Simulation summary

Pd₃P₂S₈ in P3̄m1, As replacing S, Wyck. 6i, x/a = 0.18, y/b = 0.82, z/c = 0.19
functional: r2SCAN+rVV10 with HSE06 band edges
PL FWHM (300 K, electron capture, initial charge 0): 0.32 eV